First-principles data

[PET-OMat-S (machine-learned potential)] Sc₂Ti₂N₃ (P1̄), point defect P_N (next to 3 Sc and 3 Ti), 1 of 15 replaced: substitution energy E_sub = 2.92 eV
[HSE] Al5P4As (Cm), (010) surface, 3.9 Å film: electron affinity = 3.51 eV
[GGA-PBEsol] Ba₂PdO₂F₂ (I4/mmm), point defect K_Ba, 1 of 10 replaced: substitution energy E_sub = 3.39 eV
[r²SCAN] 2H-BaNiO3 (P63/mmc), Al substituting for Ni, 1 in 6 (remark: doubtful): substitution energy E_sub = -3.84 eV
[r²SCAN] In₅P₂AsSb₂ (F222), point defect Ge_In (next to 4 Sb), 1 of 15 replaced: substitution energy E_sub = 1.20 eV
[r²SCAN] rock salt lead(II) selenide, point defect Ta_Pb, 1 of 16 replaced (remark: doubtful: the moment doesn't fit the electron count, so bands are partly filled on this k-mesh): calculated largest Eg near the Fermi energy = 0.884 eV, calculated energy gap between occupied and unoccupied states = 0.000 eV [measured: undoped PbSe (cubic, Fm-3m): band gap = 0.27 eV (300 K)]
[GGA-PBEsol] Ta7Fe6 (R-3m), (10-11) surface, 4.2 Å film: average nearest-neighbor distance ⟨dNN⟩ = 2.464 angstrom, height difference between the highest and lowest nuclei in the film = 3.542 angstrom, smallest interatomic separation = 2.364 angstrom
[MS-PBEl] Ta₃WSe₈, point defect V_Ta× (site 1 of 3) in a sheet, 36-atom simulation cell: near-Fermi-level density of states (DOS, window half-width ≈ 0.4 eV) = 0.478 states/eV per atom